Calculations on InAl2BSb4 (R3m) with PET-MAD-S 1.6 (machine-learned potential) (remark: without LO-TO splitting) yield an ω_max(Γ) of 534 cm⁻¹.
Calculations on Na2Mg2CS (P4mm) (-0.75% biaxial strain in the (001) plane) with GGA-PBEsol yield an average electron effective mass of 0.17 m₀.
Calculations on Fe8Pt4Sn4Si (I4/m) with GGA-PBE yield a maximum local spin moment of 2.420 μ_B.
With GGA-PBEsol, we obtain for Al3P2As (Imm2) a crystal density of 2.841 g cm⁻³, an average nearest-neighbor distance of 2.381 Å, a lattice parameter a of 3.918 Å, a lattice parameter b of 11.74 Å, a cell parameter along the c axis of 5.533 Å and an average Al-site bond length (4 nearest neighbors) of 2.398 Å.